DFT results

Formula	Symmetry	Case	Functional	Remark	Result
HfO2	Pca21	Ti on Hf's site next to interstitial H, in its lowest form at each charge	DFT-HSE06	the supercell may bias an open shell's anisotropy; not checked against measurements	variation in defect formation energy with Fermi level at the top of the valence band, charge state -2, isotropic volume change of -1.5% 63 meV; variation in defect formation energy with Fermi level at the top of the valence band, charge state -2, isotropic volume change of +1.5% -66 meV; formation energy at -2% (001) biaxial strain relative to the unstrained crystal, charge state -2, Fermi level at the valence band maximum -70 meV; formation energy at +2% (001) biaxial strain relative to the unstrained crystal, charge state -2, Fermi level at the valence band maximum -65 meV; strain-induced shift in formation energy for charge state q = -2 with EF at the valence band maximum, uniaxial stress along [100], ε = -1% -61 meV; strain-induced shift in formation energy for charge state q = -2 with EF at the valence band maximum, uniaxial stress along [100], ε = +1% 46 meV
wurtzite AlN	P63mc	Ca on Al's site next to Ge on Al's site, in its lowest form at each charge	DFT-HSE06	not checked against measurements	change in defect formation energy at -1.5% volumetric strain under hydrostatic deformation, charge state 0 255 meV; change in defect formation energy at +1.5% volumetric strain under hydrostatic deformation, charge state 0 -250 meV; ΔE_form (-2% biaxial strain, (001) plane, q = 0) 561 meV; ΔE_form (+2% biaxial strain, (001) plane, q = 0) -583 meV; change in defect formation energy at -1% strain under uniaxial stress along [100] for charge state 0, most favorable orientation 94 meV; change in defect formation energy at +1% strain under uniaxial stress along [100] for charge state 0, most favorable orientation -116 meV